Simulation summary

Compound & System & Method & Remark & O 1s XPS peak position on a binding-energy scale zeroed at the adsorbate-free surface's vacuum level and calibrated with one measured line [eV] & O 1s binding energy shift relative to the substrate peak [eV] \\
\hline
clean (-111) face of HfO2 in the monoclinic phase & O atom (bonded to C; 5.3 Å above the adsorbate-free surface's top heavy atom) of intact adsorbed Mo(CO)6, areal coverage of 0.76 per square nanometer & PBEsol ΔSCF on r2SCAN+rVV10 geometries & its lab check passed, but had no case like this & 537.88 & 2.23 \\
SiO2(101) (α-cristobalite, single SiOH: 4.9 nm⁻²) & surface O atom (bonded to H and Si, and to Hf of the adsorbate; level with the adsorbate-free surface's top heavy atom) beside the adsorbed product of the step O-Hf(NEtMe)3* + Me2NNH2 → O-Hf(NEtMe)2(NHNMe2)* + HNEtMe (earlier: Hf(NEtMe)4 binds at O-H and loses NEtMe as HNEtMe), areal coverage of 0.61 per square nanometer & PBEsol ΔSCF on r2SCAN+rVV10 geometries & its lab check passed, but had no case like this; the product may have lower forms & 538.73 & 0.78 \\
hydroxylated alpha-phase Al2O3 (0001) with 15.3 × 10¹⁴ bridging OH groups per cm² & surface O atom (bonded to 2 Al, and to Si of the adsorbate; 0.1 Å above the adsorbate-free surface's top heavy atom; one of 2 alike) beside the adsorbed product of the step O-H* + O-SiHCl2* → (O)2SiHCl* + HCl (earlier: SiHCl3 binds at O-H and loses Cl as HCl), areal coverage of 0.73 per square nanometer & PBEsol ΔSCF on r2SCAN+rVV10 geometries & its lab check passed, but had no case like this; the product may have lower forms & 535.06 & 0.72 \\